Simulation summary

When Pnnm PtGe2(110) on Pmc21 AlInN2(100) [wurtzite (11-20)] is calculated with r²SCAN+rVV10 with HSE06 band edges (remark: this method failed a lab check: a barrier's change between two metals on one substrate), the n-SBH is 0.348 eV and the p-SBH is 2.17 eV.
We ran r²SCAN+rVV10 with HSE06 band edges on half-Heusler YPtSb(100) covered by tetragonal Zr2Si(001) (remark: this method failed a lab check: a barrier's change between two metals on one substrate) and found that its n-SBH is 0.649 eV and its p-SBH is -0.00620 eV.
When P63/mmc Zn(0001) on P-3m1 BaMg2As2(0001) is calculated with r²SCAN+rVV10 with HSE06 band edges (remark: this method failed a lab check: a barrier's change between two metals on one substrate), the n-SBH is 0.495 eV and the p-SBH is 1.08 eV.
When sillenite Bi12GeO20(110) covered by cubic V3Sn(110) is calculated with r²SCAN+rVV10 with HSE06 band edges (remark: this method failed a lab check: a barrier's change between two metals on one substrate), the n-SBH is 0.738 eV and the p-SBH is 2.63 eV.